Formula; System; Method; Remark; Result
gaseous IrCp(CO)(NMe3); name: carbonyl(cyclopentadienyl)(trimethylamine)iridium; G0W0@ωB97X-D3(BJ)//ωB97X-D3(BJ); not checked against measurements; "ionization energy of occupied level 25, counted from the highest, degenerate levels grouped 26.8 eV; ionization energy of occupied level 26, counted from the highest, degenerate levels grouped 29.5 eV; ionization energy of occupied level 27, counted from the highest, degenerate levels grouped 32.4 eV"
gaseous Cu(nacnac)(OH2); name: aqua(N,N'-dimethyl-2,4-pentanediiminato)copper; G0W0@ωB97X-D3(BJ)//ωB97X-D3(BJ); not checked against measurements; "ionization energy of occupied level 25, counted from the highest, degenerate levels grouped 21.8 eV; ionization energy of occupied level 26, counted from the highest, degenerate levels grouped 23.1 eV; ionization energy of occupied level 27, counted from the highest, degenerate levels grouped 23.6 eV; ionization energy of occupied level 28, counted from the highest, degenerate levels grouped 27.2 eV; ionization energy of occupied level 29, counted from the highest, degenerate levels grouped 33.5 eV"